NbMoS4 (space group Pm); rev-vdW-DF2; N(E) within ~0.4 eV of EF 0.540 states/eV per atom